DFT results

Task: estimate the ωB97X-D3(BJ) result for the TS for gas-phase activation of SiH4 by IrCl3 via oxidative addition to form IrH(SiH3)Cl3 (singlet path, step 1 of 2) (remark: spin-contaminated).
Answer: r(Si–H) of the scissile bond 1.48 Å, Mayer bond order of the reaction's scissile Si–H bond 0.94, d(Ir–Si) for the bond formed by the reaction 3.52 Å, MBO of the Ir–Si bond that forms in the reaction 0.07, d(Ir–H) for the bond formed by the reaction 3.33 Å and MBO of the Ir–H bond that forms in the reaction 0.00

Q: What does B3LYP-D4/C-PCM give for the intermediate in the aqueous cleavage of the Si-H bond of Si(OSiH3)3-H (a cluster model of silicon's native oxide) by HF with acetic acid (3 further explicit waters, etchant at 1 mol/L, its parts already together, associative path; at this point: adduct)?
A: The d(Si–H) for the bond to the leaving group is 1.475 Å, the new-bond length d(Si–F) is 1.821 Å and the angle subtended at the central atom by the added group and the leaving group is 85 deg.

Q: What does B3LYP-D4/C-PCM give for the first transition state in the aqueous cleavage of the Si-H bond of SiH-H on an edge of a ten-atom cage cut from silicon and capped with H, as on a (100) face (a cluster model of silicon) by F⁻ (3 further explicit waters, etchant at 1 mol/L, associative path; at this point: Si-F forms)?
A: The d(Si–H) for the bond to the leaving group is 1.485 Å, the imaginary frequency magnitude is 110 cm-1, the interatomic distance r(Si-F) for the developing bond is 2.204 Å and the attack angle relative to the bond to the leaving group is 80 deg.

Q: What does B3LYP-D4/C-PCM give for the first intermediate in the aqueous cleavage of the Si-H bond of Si(SiH3)(NH2)(OH)-H (a cluster model of silicon with nitrogen) by HF2⁻ (3 further explicit waters, etchant at 1 mol/L, associative path; at this point: adduct)?
A: The d(Si–H) for the bond to the leaving group is 1.485 Å, the new-bond length d(Si–F) is 1.745 Å and the angle subtended at the central atom by the added group and the leaving group is 92 deg.